r²SCAN run on CaIr₂O₅ [Pnnm, orthorhombic] (remark: the magnetic order is undecided) finished: total magnetic moment per atom = 0.0 μB per atom
r2SCAN+U+rVV10 run on CuMn₂WO₆ [P1, triclinic] finished: ΔH_f = -1.8 eV atom⁻¹
r2SCAN+rVV10 run on CrS2 [I-42d] finished: bulk modulus = 22 GPa
r2SCAN+rVV10 run on HgAuTe₂ [P2₁/c, monoclinic] finished: relative total energy ΔE of the chalcopyrite structure = 63 meV atom⁻¹
r²SCAN run on CoNiPd2 [P2/m] finished: largest local moment = 2.20 Bohr magnetons, magnetization = 0.75 T, spin polarization ratio at the Fermi energy (absolute value) = 65 %, E(lowest non-FM order) − E(FM) = 12 meV per magnetic atom
r²SCAN run on Ti₄VN₄ (130) [I4/m, tetragonal] finished: E_surf = 1.7 J/m²
HSE run on ZnGaAsS [R3m] finished: ΔH_f = -0.7 eV atom⁻¹
r²SCAN run on Ta₁₇CrC₉ [P3m1, trigonal] finished: largest local moment = 1.94 Bohr magnetons, magnetization = 0.00 T, spin polarization ratio at the Fermi energy (absolute value) = 0.00 %, E(lowest non-FM order) − E(FM) = -33 meV per magnetic atom
r2SCAN+U run on DyVO3 [Pnma] (remark: 4f moments left out) finished: total magnetic moment per atom = 0.0 μB per atom
r2SCAN+rVV10 run on BiSbS [P-3m1] finished: volume = 29 Å³/atom
rev-vdW-DF2 run on rhombohedral Bi2Se3 [R-3m] finished: ρ = 7.47 g/cm^3, energy relative to the most stable decomposition products = -68 meV atom⁻¹; vs measured: density 7.27 g/cm³ (solid at its melting point)
r²SCAN run on LiSbN₂ (0001) [R-3m, rhombohedral] finished: E_vac − E_VBM = 3.6 eV
HSE run on InAl₂BS₆ [P3₁, trigonal] finished: calculated smallest direct gap = 3.10 eV
r2SCAN+rVV10 run on NaAsSe2 [Pc], (210) surface finished: E_surf = 0.3 J/m²
r2SCAN+U run on Li₂MgFeO₄ [C222₁, orthorhombic] (remark: the magnetic order is undecided) finished: largest local moment = 3.36 Bohr magnetons, magnetization = 0.67 T, E(lowest non-FM order) − E(FM) = 0.0 meV per magnetic atom
r²SCAN run on ordered Sc₀.₅Ga₀.₅N [P6₃mc, hexagonal] finished: ΔH_f = -1.2 eV atom⁻¹
r2SCAN+U+rVV10 run on TiSbCO₅ [P2₁/c, monoclinic] finished: ΔH_f = -2.1 eV atom⁻¹
r²SCAN run on Zr₂Ta₂Mn₃ [P3m1, trigonal] finished: volume = 17 Å³/atom
r²SCAN run on FeSi (201) [C2/m, monoclinic] finished: E_surf = 1.9 J/m²
r²SCAN run on LiFe₂Pt [F-43m, cubic] finished: largest local moment = 3.07 Bohr magnetons, magnetization = 1.40 T, spin polarization ratio at the Fermi energy (absolute value) = 69 %, E(lowest non-FM order) − E(FM) = 95 meV per magnetic atom
r²SCAN run on YFeScCrN₄ [Cm, monoclinic] finished: total magnetic moment per atom = 0.0 μB per atom
r2SCAN+U run on CuFeHf₂O₆ [P2₁/c, monoclinic] finished: volume = 12 Å³/atom
r2SCAN+rVV10 run on WNiP₂ [P2₁/m, monoclinic], treated as non-magnetic finished: ρ = 9.40 g/cm^3, E_coh = 5.55 eV atom⁻¹, D(E_F) = 0.404 per eV per atom
r²SCAN run on CuSc₃O₅ [C2/m, monoclinic] finished: total magnetic moment per atom = 0.0 μB per atom